formula, symmetry, case, theory, result
Hf₅Se, C2/m, lattice fixed to that of Hf₅Te, DFT (r2SCAN), "⟨d_NN⟩ 3.036 Å; ⟨d_NN⟩ (Se site, 12-fold coordination) 3.186 Å"
La4Pb3GeO4, I4mm, on the lattice of La4SnPb3O4, DFT (PBEsol), "⟨d_NN⟩ 2.621 Å; ⟨d_NN⟩ (Ge site, 4-fold coordination) 3.126 Å"
AlBN₂, P-4m2, "(001) biaxial strain, ε_∥ = +2%, ε_⊥ = 0", DFT (r2SCAN), ⟨d_NN⟩ 1.737 Å; shortest N nearest-neighbour distance 1.668 Å; first-shell N bond distance (max.) 1.855 Å
RbAg₃Se₂, P-3m1, lattice fixed to that of CsAg₃Se₂, DFT (r2SCAN), "⟨d_NN⟩ 2.719 Å; ⟨d_NN⟩ (Rb site, 6-fold coordination) 3.736 Å"
Zr2NiPb, P21/m, on the lattice of Zr2NiGe, DFT (r2SCAN), "⟨d_NN⟩ 2.587 Å; ⟨d_NN⟩ (Pb site, 2-fold coordination) 2.572 Å"
Li₃Te, Pm-3m, lattice fixed to that of Ag₃Te, DFT (PBEsol), "⟨d_NN⟩ 3.003 Å; ⟨d_NN⟩ (Li site, 12-fold coordination) 3.003 Å"
L12-ordered Au₃Cu, -, "(110) biaxial strain, ε_∥ = +2%, ε_⊥ = 0", DFT (r2SCAN), ⟨d_NN⟩ 2.836 Å; shortest Au nearest-neighbour distance 2.836 Å; first-shell Au bond distance (max.) 2.893 Å
β-cristobalite SiO₂, I-42d, +1.2% shear deformation between [110] and [001], DFT (r2SCAN), ⟨d_NN⟩ 1.613 Å; shortest O nearest-neighbour distance 1.612 Å; first-shell O bond distance (max.) 1.613 Å
Ca₂AlF₈, C2/m, +3% shear deformation between [100] and [010], DFT (r2SCAN), ⟨d_NN⟩ 1.979 Å; shortest F nearest-neighbour distance 1.779 Å; first-shell F bond distance (max.) 2.372 Å
W₂GaC, R3m, "(0001) biaxial strain, ε_∥ = +2.4%, ε_⊥ = 0", DFT (r2SCAN), ⟨d_NN⟩ 2.301 Å; shortest Ga nearest-neighbour distance 2.781 Å; first-shell Ga bond distance (max.) 3.067 Å
BeZn₄S₄Te, R3m, "under uniaxial strain of -3.6% in the [11-20] direction, other dimensions fixed", hybrid DFT (HSE06), ⟨d_NN⟩ 2.283 Å; shortest Be nearest-neighbour distance 2.071 Å; first-shell Be bond distance (max.) 2.322 Å
CaMnCr₄Se₈, F-43m, "under uniaxial strain of +1% in the [111] direction, other dimensions fixed", hybrid DFT (HSE06), ⟨d_NN⟩ 2.572 Å; shortest Ca nearest-neighbour distance 2.716 Å; first-shell Ca bond distance (max.) 2.717 Å
KHBr₂, R-3m, "under uniaxial strain of -3.6% in the [1-100] direction, other dimensions fixed", hybrid DFT (HSE06), ⟨d_NN⟩ 2.094 Å; shortest Br nearest-neighbour distance 1.691 Å; first-shell Br bond distance (max.) 1.691 Å
Ti₃Cu₄, I4/mmm, "under uniaxial strain of +1% in the [001] direction, other dimensions fixed", DFT (r2SCAN), ⟨d_NN⟩ 2.580 Å; shortest Cu nearest-neighbour distance 2.540 Å; first-shell Cu bond distance (max.) 3.114 Å
CaCd2PdPt, Cmcm, on the lattice of CaMg2PdPt, DFT (r2SCAN), "⟨d_NN⟩ 2.712 Å; ⟨d_NN⟩ (Cd site, 8-fold coordination) 2.822 Å"
3R-GaSe, -, "under uniaxial strain of +2.4% in the [1-100] direction, other dimensions fixed", HSE06+D3, ⟨d_NN⟩ 2.458 Å; shortest Ga nearest-neighbour distance 2.451 Å; first-shell Ga bond distance (max.) 2.482 Å
BaPbS2, Pm, on the lattice of BaSnS2, DFT (r2SCAN), "⟨d_NN⟩ 2.774 Å; ⟨d_NN⟩ (Pb site, 3-fold coordination) 2.727 Å"
CaAg₂Te₂, P-3m1, lattice fixed to that of SrAg₂Te₂, hybrid DFT (HSE06), "⟨d_NN⟩ 2.982 Å; ⟨d_NN⟩ (Ca site, 6-fold coordination) 3.273 Å"
TiPd2Cd, P4/mmm, on the lattice of TiPd2In, DFT (r2SCAN), "⟨d_NN⟩ 2.748 Å; ⟨d_NN⟩ (Cd site, 14-fold coordination) 3.027 Å"
RbMgN3O6, R3, on the lattice of CsMgN3O6, DFT (r2SCAN), "⟨d_NN⟩ 1.496 Å; ⟨d_NN⟩ (Rb site, 12-fold coordination) 3.117 Å"
Sn2TaSe4Te2, C2/m, "+1% biaxial strain in the (001) plane, other dimensions held", rVV10, ⟨d_NN⟩ 2.735 Å; shortest Se nearest-neighbour distance 2.652 Å; first-shell Se bond distance (max.) 2.865 Å
Ge5Si3, Cm, "+2% biaxial strain in the (010) plane, other dimensions held", hybrid DFT (HSE06), ⟨d_NN⟩ 2.438 Å; shortest Si nearest-neighbour distance 2.428 Å; first-shell Si bond distance (max.) 2.457 Å
PdFeOTe, P4/nmm, "under uniaxial strain of -1.5% in the [110] direction, other dimensions fixed", DFT (PBEsol), ⟨d_NN⟩ 2.307 Å; shortest Fe nearest-neighbour distance 1.920 Å; first-shell Fe bond distance (max.) 1.920 Å
HgZn₃S₃Te, R3m, "under uniaxial strain of +1.6% in the [1-100] direction, other dimensions fixed", DFT (r2SCAN), ⟨d_NN⟩ 2.419 Å; shortest Hg nearest-neighbour distance 2.508 Å; first-shell Hg bond distance (max.) 2.772 Å